* interstitial H near the interface of Al2O3 on cation-terminated In0.5Ga0.5As(001), 4.4 Å into the amorphous Al2O3 from interface 1, the upper cation-terminated (001) face of In0.5Ga0.5As against Al2O3, bonded to 1 O at charge +1, bonded to 1 Al at charge -1: DFT-HSE06 (remark: one site in one model) net spin moment, q = -1 0.00 μB, nearest-neighbor distance of the H atom, to Al, charge state -1 1.587 Å, net atomic charge on the H atom from IAO population analysis, charge state -1 -0.23 e
* La replacing Hf near the interface of an amorphous HfO₂ layer on amorphous InGaZn₄O₇, 0.8 Å into the amorphous HfO2 from interface 1, at a site bonded to 5 O: DFT-HSE06 (remark: one site in one model) net spin moment, q = 0 1 μB, nearest-neighbor distance of the La atom, to O, charge state 0 2.294 Å, net atomic charge on the La atom from IAO population analysis, charge state 0 1.06 e, peak single-atom spin from Hirshfeld population analysis, on O, in the 0 charge state 0.51 μB
* Si vacancy near the SiO₂/4H-SiC(1-100) interface, 3.8 Å into the 4H-SiC from interface 2, at a site bonded to 4 C: DFT-HSE06 (remark: one site in one model; the defect moves or rebonds away from this site) net spin moment, q = 0 2 μB, shortest C···C separation across the vacancy, charge state 0 1.56 Å, peak single-atom spin from Hirshfeld population analysis, on C, in the 0 charge state 0.47 μB